| crystal | symmetry | system | functional | remark | CQ(⁸⁷Sr) [MHz] | asymmetry of the EFG tensor | integrated spin magnetization in the atom's Voronoi volume [electrons] | Ns↑ − Ns↓ in the atom's PAW sphere [electrons] |
|---|---|---|---|---|---|---|---|---|
| tetragonal TiSrO3 | I4/mcm | Ru(Ti) center, charge +2, spin 1, about C1 symmetry, nucleus: Sr with 12 O at 2.65 to 2.86 Å, 3.4 Å from the atom with the most spin | HSE06 | some of the distortion may be the host's own | 10.6 | 0.11 | 0.002 | 0.001 |